Computed values

crystal  symmetry  system  theory  remark  substitution energy E_sub [eV]
ordered HfSe₁.₅Te₀.₅  Pm  Sb_Se (site 2 of 3), 1 in every 12 substituted  DFT (LDA)  doubtful: it includes the strain energy of another functional's geometry  2.32
A15 niobium stannide  Pm-3n  Zn_Sn, 1 in every 8 substituted  DFT-r2SCAN  -  1.16